Task: estimate the GGA-PBEsol result for SrCoRh4P2 (#71).
Answer: energy of formation -0.69 eV/atom